compound & symmetry & method & equilibrium volume V$_{0}$ from ML force field relaxation only (no DFT relaxation) [Å³ per atom] & E$_{f}$ (MLIP energy and geometry, not DFT-relaxed) [eV/atom] & ΔE$_{MLIP}$ vs. competing phases (MLIP-relaxed, not DFT-relaxed) [meV per atom] \\
\hline
Al1 Ge2 Pd5 & I4/mcm, no. 140 & a learned potential, on a structure that the potential relaxed and DFT didn't & 14.51 & -0.594 & 110 \\
Ge1 K2 Mg2 S2 Sb1 & P$\bar{4}$m2, no. 115 & a learned potential, on a structure that the potential relaxed and DFT didn't & 28.67 & -0.711 & 397 \\